DFT results

Hf on the Zr site in ZrTi4Co in P4/mmm (1 out of 4) was studied in GGA-PBEsol, where its electronic DOS in a window of about ±0.4 eV centered on the Fermi energy equals 1.166 states/eV per atom, its spin polarization around the Fermi energy equals -0.44 %, its net μ_spin per cell equals 0.788 Bohr magnetons and its largest single-site spin moment (m_max) equals 0.320 Bohr magnetons.